Calculated properties

compound; system; functional; near-Fermi-level density of states (DOS, window half-width ≈ 0.2 eV) [states/eV per atom]
Zn4Ca5Ge; (110)-oriented film, thickness ≈ 10 Å, indices referred to the ordered cell; PBEsol; 0.768